{"formula": "CdSSe (Se content 18.75%)/CdSSe (Se content 56.25%) interface, (001) orientation, at the in-plane lattice constant of Hg0.6875Zn0.3125Se", "xc": "HSE06 with spin–orbit coupling", "conduction-band edge of the second layer above that of the first layer [eV]": -0.0514, "valence-band edge of the first layer above that of the second layer [eV]": -0.165, "calculated band gap E_g of the first layer [eV]": 1.86, "calculated band gap E_g of the second layer [eV]": 1.64}